tetragonal CsLiMgPo$_2$ (I$\bar{4}$m2, No. 119) by r²SCAN+rVV10 → volume 35.2 Å³ per atom
cubic CuSc$_5$Se$_8$ (F$\bar{4}$3m, No. 216) by r2SCAN → volume 24.3 Å³ per atom
La2Ir4InGa3 (P-4m2) by r2SCAN → volume 19.6 Å³ per atom
triclinic C$_{14}$H$_6$Ag$_2$N$_2$O$_{10}$U (P$\bar{1}$, No. 2) by r²SCAN+rVV10 → volume 11.0 Å³ per atom